germanium doped with 10^20 gallium atoms/cm³ and 10^20.7 tin atoms/cm³ at a growth temperature of 900 °C | r2SCAN (remark: in holes, at the solubility limit) | base-10 logarithm of the doping limit per cm³ 20.95
crystal of MoS₂ grown at anion share 0.85 and a temperature of 1100 °C, with niobium doping of 10^19 per cm³ | r2SCAN (remark: in holes, at the solubility limit) | base-10 logarithm of the doping limit per cm³ 20.89